{"compound": "orthorhombic NbScSr2O6", "space_group": "Amm2", "system": "(010) plane strained biaxially by +3%", "method": "DFT-PBEsol", "remark": "doubtful", "hole effective mass mh* harmonically averaged over directions [m_0]": 1.496}
{"compound": "orthorhombic TiSiO4", "space_group": "Cmmm", "method": "DFT (r2SCAN)", "hole effective mass mh* harmonically averaged over directions [m_0]": 1.730}
{"compound": "cubic BiTlCs2F6", "space_group": "Fm-3m", "method": "AM05", "hole effective mass mh* harmonically averaged over directions [m_0]": 0.401}
{"compound": "perovskite KMgF3", "space_group": "Pm-3m", "method": "MS2", "remark": "doubtful", "hole effective mass mh* harmonically averaged over directions [m_0]": 2.556}
{"compound": "monoclinic GaB5N4P2", "space_group": "Cm", "method": "PBE+D3(BJ)", "remark": "doubtful", "hole effective mass mh* harmonically averaged over directions [m_0]": 0.446}
{"compound": "orthorhombic ZnMg3O4", "space_group": "Pmmm", "system": "shear strain of +3.38% between the [001] and [100] directions", "method": "DFT-PBE", "hole effective mass mh* harmonically averaged over directions [m_0]": 1.566, "E_strain [meV atom⁻¹]": 2.385, "τ [GPa]": 2.327}
{"compound": "trigonal HgCd5S6", "space_group": "P3m1", "system": "shear strain of +3.38% between the [0001] and [11-20] directions", "method": "DFT (LDA)", "hole effective mass mh* harmonically averaged over directions [m_0]": 0.216, "E_strain [meV atom⁻¹]": 1.310, "τ [GPa]": 0.506}
{"compound": "monoclinic Ti3HfO8", "space_group": "Cm", "system": "(010) in-plane biaxial strain of +2.4%, no out-of-plane cell relaxation", "method": "DFT-PBEsol", "hole effective mass mh* harmonically averaged over directions [m_0]": 3.349, "average in-plane stress (tensile positive) [GPa]": 9.105}